Crystal, Symmetry, Functional, Remark, Mixing enthalpy with respect to I-42m BeAg2I4 and I-42m BeAg2Br4 [meV per atom]
Ag2BeI2Br2, Fmm2, CAM-B3LYP, doubtful: it includes the strain energy of another functional's geometry, 0.240